Calculated properties

[PBEsol ΔSCF] CaGd2Al4SiO12 in No. 142, site: Ca: Ce³⁺ Stokes shift = 0.29 eV
[r2SCAN+rVV10] KSc2O2N in No. 164: calculated electronic band gap = 2.32 eV
[DFT-HSE06] Ta4Mo2Re2O23 in R32: calculated electronic band gap = 2.42 eV
[DFT-r2SCAN] Li4ZnN2 in R-3m: shear modulus = 48 GPa, Young's modulus = 118 GPa
[r2SCAN+U] CsCu3Co4Ge2O12 in No. 150, spin-unpolarized: theoretical density = 5.53 g/cm³
[DFT-r2SCAN] Gd6O(CO3)6(OH)4 in No. 143: formation enthalpy = -2.37 eV/atom
[DFT-r2SCAN] Ti5Hg2Al4 in No. 139 (remark: the magnetic order is undecided): largest atomic magnetic moment = 0.21 Bohr magnetons, spontaneous magnetization = 0.00 T, unsigned degree of spin polarisation at E_F = 0.00 %, magnetic energy difference ΔE = E_other − E_FM (lowest-energy other order) = 0.0 meV per magnetic atom
[DFT-r2SCAN] Ti3Mo4(11-20) surface in No. 166: electron work function = 4.60 eV
[r2SCAN+U] LiMn2FeO6 in C2/m (remark: the magnetic order is undecided): magnetic moment = 0.10 μB/atom
[r2SCAN, against HSE06's band edges] AlSi3C3N in No. 156, scandium substituting for silicon (ScSi): acceptor level position above E_v = 0.76 eV, deepest defect level measured from the nearest band edge = 0.76 eV, defect-related photoluminescence (PL) peak energy = 2.04 eV, classical barrier for nonradiative carrier capture = 2.92 eV
[DFT-HSE06] Ba4Pd2ZrO8 in No. 71: calculated smallest direct gap = 2.22 eV, calculated band gap with SOC = 1.75 eV, theoretical density = 6.65 g/cm³, formation energy with respect to competing phases = 29 meV/atom
[DFT-HSE06] chalcopyrite MgSnP2: atomic volume = 24.9 Å3/atom
[DFT-r2SCAN] NaHf2RuO7 in No. 63: bulk modulus B_0 = 159 GPa
[DFT-r2SCAN] Zr6SiBr8Cl4 in No. 2: theoretical density = 4.33 g/cm³, formation energy with respect to competing phases = 101 meV/atom, atomization energy per atom = 4.46 eV/atom
[r2SCAN+rVV10] Y9RhTe8 in No. 148: formation enthalpy = -1.52 eV/atom
[r2SCAN+U] La10Zn6O21 in No. 42: magnetic moment = 0.00 μB/atom
[r2SCAN+rVV10] ZnTe2 in No. 113: formation enthalpy = -0.29 eV/atom
[DFT-r2SCAN] MoC (molybdenum monocarbide) in No. 105: theoretical density = 8.67 g/cm³, formation energy with respect to competing phases = 21 meV/atom, atomization energy per atom = 6.76 eV/atom, DOS at E_F = 0.17 per eV per atom [observed: MoC (phase not stated): density 8.5 g/cm³ (pycnometry)]
[DFT-r2SCAN] Pd2IrSiTe2 in Pnma: theoretical density = 9.83 g/cm³, formation energy with respect to competing phases = 116 meV/atom, atomization energy per atom = 4.49 eV/atom, DOS at E_F = 0.39 per eV per atom
[DFT-r2SCAN] Ga2Te3 (gallium(III) telluride) in No. 44: theoretical density = 5.37 g/cm³, formation energy with respect to competing phases = 10 meV/atom, atomization energy per atom = 2.89 eV/atom [observed: Ga2Te3 (F-43m): cohesive energy 3.04 eV per atom (heats of formation); Ga2Te3 (sphalerite, F-43m): density 5.75 g/cm³]
[r2SCAN (on a learned potential's structures, which DFT didn't relax again where its forces were small, with any size correction from that potential's own relaxations)] MgZn3O4 in No. 215 (remark: here with no correction for the supercell's size): lowest energy barrier for long-range migration of interstitial Cu = 1.48 eV
[r2SCAN+rVV10] MnIn31As31Se in No. 8: formation enthalpy = -0.37 eV/atom
[DFT-r2SCAN] Sr3PbGa2Ta2O12 in R-3, neutral O vacancy, O-rich: formation enthalpy = 5.69 eV
[r2SCAN+rVV10] BiCuSe2(0001) surface in No. 164: VBM depth below vacuum = 5.18 eV